Within r²SCAN, HgGeSe (Pmn21) (remark: doubtful: it relaxed to a cell whose proportions differ from the given one's by over 8%) is found to have an electron effective mass of 0.26 m_0. Within r²SCAN, Y2CuS2Te2O14 (P-1) (remark: doubtful) is found to have an electron effective mass of 4.50 m_0. A 2D form of Sb2SSe2 (R3m) (N = 3 layers) was studied in HSE06+D3, where its electron effective mass equals 0.13 m_0. Within PBEsol, Rb2BaCd2Se3S (Cm) is found to have an electron effective mass of 0.23 m_0.